First-principles data

amorphous SiO2 surface with an OH density of 4.1 nm⁻², reaction [C4H7O2]* + Ru(tmm)(CO)3 → [C4H7O2]Ru(tmm)(CO)2* + CO (Ru(tmm)(CO)3 = tricarbonyl(trimethylenemethane)ruthenium) at a full inhibitor layer of butanoic acid (bound by nPrCOOH + OH* → C4H7O2* + H2O; 3.4 per nm²), less one molecule per cell,, at a gas pressure of 10 Pa, in a 1.45 nm² simulation cell
functional: transition-state theory on ωB97M-V//r2SCAN+rVV10
remark: not checked against measurements; an unconfirmed saddle; one patch of a glass that a learned potential made; the separated products may be too high; the slab has a lower form; with estimated vibrations
log10 of the net rate per site in s⁻¹ at 150 °C, ignoring competing reactions: -13.6
log10 of the net rate per site in s⁻¹ at 250 °C, ignoring competing reactions: -11.3
log10 of the net rate per site in s⁻¹ at 350 °C, ignoring competing reactions: -9.7